{"formula": "Cu2La2SbP", "sg": "P-6m2", "case": "lattice fixed to that of La2Pt2SbP", "xc": "PBEsol", "theoretical band gap E_g [eV]": 0.00}
{"formula": "ordered In0.8Ga0.2Sb", "sg": "Imm2", "experiment": "In0.8Ga0.2Sb (alloy, F-43m): band gap 0.23 eV (polycrystal, 300 K, electrical and optical)", "xc": "TPSSh", "theoretical band gap E_g [eV]": 0.15}
{"formula": "B2 AlCo", "sg": "Pm-3m", "case": "(111) in-plane biaxial strain of +3%, no out-of-plane cell relaxation", "experiment": "unstrained AlCo (Pm-3m): band gap 0 eV (metallic, no gap)", "xc": "LDA", "theoretical band gap E_g [eV]": 0.00}
{"formula": "Ga4Ba2Se3STe4", "sg": "Pm", "xc": "PBEsol", "theoretical band gap E_g [eV]": 1.02}
{"formula": "Mg2CaSb2", "sg": "P-3m1", "case": "under an applied pressure of 6 GPa", "xc": "HSE06@PBE", "theoretical band gap E_g [eV]": 1.08}
{"formula": "MgCdSSe", "sg": "P3m1", "case": "-1.5% biaxial strain in the (0001) plane", "xc": "DD-PBE0", "theoretical band gap E_g [eV]": 2.51}
{"formula": "InCuPtSc", "sg": "F-43m", "xc": "HSE12", "theoretical band gap E_g [eV]": 0.00}
{"formula": "ordered PtS0.75Se1.25", "sg": "P3m1", "case": "(0001) biaxial strain, ε = +3%", "xc": "r2SCAN+D3(BJ)", "theoretical band gap E_g [eV]": 0.00}
{"formula": "MgWRh2", "sg": "P4/mmm", "xc": "r2SCAN+SOC", "theoretical band gap E_g [eV]": 0.00}
{"formula": "ZnMn3C", "sg": "Pm-3m", "xc": "HISS", "theoretical band gap E_g [eV]": 0.00}
{"formula": "Au2HfYGe2", "sg": "P-3m1", "xc": "PBEsol+SOC", "theoretical band gap E_g [eV]": 0.00}
{"formula": "Cu2AgAsSe4", "sg": "I-42m", "xc": "HSE06", "remark": "doubtful", "theoretical band gap E_g [eV]": 0.59}
{"formula": "Ca2Cu3Sn", "sg": "R-3m", "case": "on the lattice of Ca2Pt3Sn", "xc": "HSE06", "theoretical band gap E_g [eV]": 0.00}
{"formula": "In4AgSb", "sg": "C2/m", "xc": "PBEsol", "theoretical band gap E_g [eV]": 0.00}
{"formula": "AlLiTe2", "sg": "P-3m1", "xc": "PBEsol", "theoretical band gap E_g [eV]": 0.51}
{"formula": "B7P2As3Sb2", "sg": "R3m", "case": "(11-20) biaxial strain, ε = +3.6%", "xc": "GFN1-xTB (tight binding)", "theoretical band gap E_g [eV]": 0.50}
{"formula": "L12 PtPd3", "sg": "Pm-3m", "xc": "TPSS", "theoretical band gap E_g [eV]": 0.00}
{"formula": "Ru3Nb2Mg", "sg": "P4/mmm", "xc": "HSE06", "theoretical band gap E_g [eV]": 0.00}
{"formula": "TaZrCN", "sg": "Pmm2", "case": "on the lattice of HfZrCN", "xc": "r2SCAN+D3(BJ)-ATM+SOC", "theoretical band gap E_g [eV]": 0.00}
{"formula": "PbSn6Si3", "sg": "R3m", "case": "lattice fixed to that of Sn6GeSi3", "xc": "LDA", "theoretical band gap E_g [eV]": 0.00}
{"formula": "BaMg2P2", "sg": "Fddd", "xc": "LC-ωPBE", "theoretical band gap E_g [eV]": 5.84}
{"formula": "NaCsPo", "sg": "P4/nmm", "xc": "HSE06", "theoretical band gap E_g [eV]": 2.05}
{"formula": "Zr2SiN", "sg": "R-3m", "xc": "PBEsol", "theoretical band gap E_g [eV]": 0.00}
{"formula": "CaC2-III", "sg": "C2/m", "xc": "GW (G₀W₀@r2SCAN)", "theoretical band gap E_g [eV]": 4.30}
{"formula": "Au2InSb", "sg": "R-3m", "case": "uniaxial strain ∥ [1-100]: +2.4%, transverse dimensions constant", "xc": "r2SCAN", "theoretical band gap E_g [eV]": 0.00}
{"formula": "Ta4Ba5O15", "sg": "P-3m1", "case": "(0001) biaxial strain, ε = +2%", "experiment": "unstrained Ta4Ba5O15 (layered perovskite type, P-3m1): band gap 3.9 eV (powder)", "xc": "HSEsol", "theoretical band gap E_g [eV]": 4.31}
{"formula": "ZrCu2Cl6", "sg": "R3", "xc": "HSE06+D3(BJ)", "theoretical band gap E_g [eV]": 3.16}
{"formula": "TeSe2", "sg": "R-3m", "case": "[1-100] axis strained uniaxially by +0.5%", "xc": "rev-vdW-DF2", "theoretical band gap E_g [eV]": 0.00}
{"formula": "KRbSb2S4", "sg": "C2", "xc": "r2SCANh+SOC", "theoretical band gap E_g [eV]": 2.43}
{"formula": "CaMn2NP", "sg": "Cmcm", "xc": "HSE06", "theoretical band gap E_g [eV]": 0.00}
{"formula": "CsScS2", "sg": "P63/mmc", "case": "-3% uniaxial strain along [1-100]", "xc": "LDA", "theoretical band gap E_g [eV]": 1.34}
{"formula": "Cd2MgSe3", "sg": "Cmc21", "case": "(001) biaxial strain, ε = +1%", "xc": "HSE06", "theoretical band gap E_g [eV]": 2.17}